First-principles data

crystal; symmetry; case; theory; remark; result
Al₂Ga₃N₂Sb₃; Cm, monoclinic; -; PET-OMat-S (machine-learned potential); -; frequency of the lowest Γ-point optical mode (negative values denote imaginary frequencies) 48.22 cm⁻¹
HfPtSi; F-43m; on the lattice of HfNiSi; SevenNet-l3i5 (machine-learned potential); -; frequency of the lowest Γ-point optical mode (negative values denote imaginary frequencies) 223.1 cm⁻¹
ordered Sc₀.₅In₀.₅N; P4/mmm, tetragonal; +0.5% uniaxial strain along [001]; PET-MAD-S 1.6 (machine-learned potential); -; frequency of the lowest Γ-point optical mode (negative values denote imaginary frequencies) 169.2 cm⁻¹
PbCdP₂; P4̄m2, tetragonal; at 2 GPa; DFT-PBEsol; -; frequency of the lowest Γ-point optical mode (negative values denote imaginary frequencies) 43.21 cm⁻¹
Ga3AsSb2; Imm2; on the lattice of In3AsSb2; PET-MAD-S 1.6 (machine-learned potential); -; frequency of the lowest Γ-point optical mode (negative values denote imaginary frequencies) 69.80 cm⁻¹
InScO₃; R3c, rhombohedral; -; DFT (LDA); -; frequency of the lowest Γ-point optical mode (negative values denote imaginary frequencies) 144.5 cm⁻¹
BaZn2B2; I4/mmm; -; DFT-PBE; -; frequency of the lowest Γ-point optical mode (negative values denote imaginary frequencies) 94.50 cm⁻¹
Cu₂Ni; Fm3̄m, cubic; -; DFT (LDA); doubtful: differences from other cells or methods may come from unequal k-meshes, smearings or other settings; frequency of the lowest Γ-point optical mode (negative values denote imaginary frequencies) 204.9 cm⁻¹
HfSrSe₆; -; ultrathin sheet; DFT-PBE; -; frequency of the lowest Γ-point optical mode (negative values denote imaginary frequencies) 30.51 cm⁻¹
In3GaAlN5; R3m; -; PET-OMat-S (machine-learned potential); -; frequency of the lowest Γ-point optical mode (negative values denote imaginary frequencies) 57.90 cm⁻¹
Zn₃SeTe₂; P3m1, trigonal; -; Stillinger-Weber (force field); -; frequency of the lowest Γ-point optical mode (negative values denote imaginary frequencies) 54.86 cm⁻¹
Pb₂CGe; P3m1, trigonal; -; DFT-PBE; -; frequency of the lowest Γ-point optical mode (negative values denote imaginary frequencies) 30.83 cm⁻¹
ScLuF6; P2/m; -; DFT-PBE; -; frequency of the lowest Γ-point optical mode (negative values denote imaginary frequencies) -79.70 cm⁻¹
ordered ZnS₀.₅Se₀.₅; P4̄m2, tetragonal; +3% biaxial strain in the (001) plane, other dimensions held; DFT-PBE; -; frequency of the lowest Γ-point optical mode (negative values denote imaginary frequencies) 83.76 cm⁻¹
hexagonal La2O3; P-3m1; -0.8% biaxial strain in the (0001) plane; PET-OMat-S+D3(BJ) (machine-learned potential); -; frequency of the lowest Γ-point optical mode (negative values denote imaginary frequencies) 100.9 cm⁻¹
B4 magnesia; -; +1.12% shear strain between [1-100] and [11-20]; rigid-ion Morse (force field); -; frequency of the lowest Γ-point optical mode (negative values denote imaginary frequencies) 158.3 cm⁻¹
SbB5N6; R32; -; GFN1-xTB (tight binding); -; frequency of the lowest Γ-point optical mode (negative values denote imaginary frequencies) -636.1 cm⁻¹
NiCuCaP₂; I4̄m2, tetragonal; -; BLYP; -; frequency of the lowest Γ-point optical mode (negative values denote imaginary frequencies) 59.94 cm⁻¹
Au₂SiP₂; Cmcm, orthorhombic; -; DFT-r2SCAN; -; frequency of the lowest Γ-point optical mode (negative values denote imaginary frequencies) -106.4 cm⁻¹
Sc2Ge2O5; P-3m1; -; rVV10; -; frequency of the lowest Γ-point optical mode (negative values denote imaginary frequencies) -149.9 cm⁻¹
SnZr₂HfO₈; Amm2, orthorhombic; -; MACE-MPA-0 (machine-learned potential); -; frequency of the lowest Γ-point optical mode (negative values denote imaginary frequencies) -55.72 cm⁻¹
Co2PBr; P-6m2; -1% biaxial strain in the (0001) plane; DFT-PBEsol; -; frequency of the lowest Γ-point optical mode (negative values denote imaginary frequencies) 54.83 cm⁻¹
W₂Ta₂HfC₅; Imm2, orthorhombic; -; SevenNet-l3i5 (machine-learned potential); -; frequency of the lowest Γ-point optical mode (negative values denote imaginary frequencies) -77.70 cm⁻¹
MoSi2-type CuHf₂; I4/mmm, tetragonal; +1.6% biaxial strain in the (001) plane, other dimensions held; DFT-r2SCAN; -; frequency of the lowest Γ-point optical mode (negative values denote imaginary frequencies) 116.5 cm⁻¹
Bi₂Zn₄S; P4/mmm, tetragonal; -; MACE-MPA-0 (machine-learned potential); -; frequency of the lowest Γ-point optical mode (negative values denote imaginary frequencies) -136.0 cm⁻¹
NiPdFe; Imm2, orthorhombic; -; MACE-MPA-0 (machine-learned potential); -; frequency of the lowest Γ-point optical mode (negative values denote imaginary frequencies) 139.7 cm⁻¹
ZnHgSTe; R3m; -; Stillinger-Weber (force field); -; frequency of the lowest Γ-point optical mode (negative values denote imaginary frequencies) 60.02 cm⁻¹
LuYO₃; P3̄m1, trigonal; -; DFT-PBEsol; -; "frequency of the lowest Γ-point optical mode (negative values denote imaginary frequencies) 68.39 cm⁻¹; mean high-frequency relative permittivity 4.443; long-wavelength index of refraction (isotropic average) 2.108"
SnSi₂Ge₃; Imm2, orthorhombic; -1.2% biaxial strain in the (001) plane; MACE-MPA-0 (machine-learned potential); -; frequency of the lowest Γ-point optical mode (negative values denote imaginary frequencies) 74.85 cm⁻¹
K3RbNa4Se4; P-43m; -; PET-OMat-S (machine-learned potential); -; frequency of the lowest Γ-point optical mode (negative values denote imaginary frequencies) 24.52 cm⁻¹
ordered Si₀.₅Ge₀.₅; Pmna, orthorhombic; -1% biaxial strain in the (001) plane; DFT-PBEsol; -; frequency of the lowest Γ-point optical mode (negative values denote imaginary frequencies) 68.68 cm⁻¹
VGe2; I4/mmm; at 3 GPa; DFT-PBEsol; -; frequency of the lowest Γ-point optical mode (negative values denote imaginary frequencies) 181.2 cm⁻¹